{"compound": "the gas-phase dissociative electron attachment e⁻ + In(NH2) → In⁻ + NH2", "method": "B2GP-PLYP-D3(BJ)//ωB97X-D3(BJ)", "remark": "not checked against measurements; an atom's spin-orbit lowering may be too small", "thermochemical threshold energy at 0 K [eV]": 2.83}
{"compound": "the gas-phase dissociative ionization e⁻ + GaH2(PH3) → GaH2⁺ + PH3 + 2 e⁻", "method": "CCSD(T)//ωB97X-D3(BJ)", "remark": "not checked against measurements", "thermochemical threshold energy at 0 K [eV]": 7.45}
{"compound": "gas-phase dissociative electron attachment e⁻ + InMe2(CF3) → InMe2 + CF3⁻", "method": "r²SCAN-D4//ωB97X-D3(BJ)", "remark": "not checked against measurements", "thermochemical threshold energy at 0 K [eV]": 1.03}
{"compound": "the gas-phase ion-pair formation e⁻ + C6F14 → CF3CF2CFCF2CF2CF3⁺ (rearranged) + F⁻ + e⁻", "system": "parent molecule: perfluorohexane", "method": "B2GP-PLYP-D3(BJ)//ωB97X-D3(BJ)", "remark": "not checked against measurements", "thermochemical threshold energy at 0 K [eV]": 10.71}